When the (11-20) surface of CsCd4P3 [R-3m] (8.7 Å film) is calculated with r2SCAN+D3(BJ)-ATM, the E_surf is 0.55 J/m^2. We ran PET-OMAD-S (machine-learned potential) on the (010) surface of Zn4S3Se [Cm] (3.8 Å film) and found that its E_surf is 0.36 J/m^2. We ran PBEsol on a (110) slab of Si2N2O [Cmc21, no. 36] (4.7 Å thick layer) and found that its E_surf is 1.90 J/m^2. When the (001) surface of WMo [P21/m] (10.3 Å film) is calculated with EAM (force field), the E_surf is 3.12 J/m^2.